Calculated properties

| crystal | symmetry | theory | EFG tensor eigenvalue Vzz for N [×10²¹ V/m²] | EFG asymmetry (N) | absolute value of eQV_zz/h at the nitrogen nucleus [MHz] | highest ν_NQR(N) [MHz] |
|---|---|---|---|---|---|---|
| LaRu2GeN | Cmcm, No. 63 | r2SCAN | -1.81 | 0.55 | 0.893 | 0.793 |